DFT results

Q: What does RPBE//rev-vdW-DF2 give for the reaction Cu(CF3C(O)CC(CF3)O)(hfac)* → Cu(hfac)* + CF3C(O)CC(CF3)O* on Al-terminated θ-CuAl2(001) (hfac: hexafluoroacetylacetonate) (remark: this method puts whole depositions too far uphill)?
A: The surface reaction energy ΔE, each adsorbate in its own cell is -1.16 eV.

Task: estimate the rev-vdW-DF2//r²SCAN+rVV10 result for the reaction Ru(tmm)(CO)3 → Ru(tmm)(CO)2* + CO* (Ru(tmm)(CO)3 = tricarbonyl(trimethylenemethane)ruthenium) at a full inhibitor layer of 3-hexyne (bound by hexyne → C6H9* + ½ H2; 3.4 per nm²) on pristine W(110) (surface cell area 1.48 nm²) (remark: not checked against measurements).
Answer: adsorbed-product state energy with respect to the isolated reactants 0.11 eV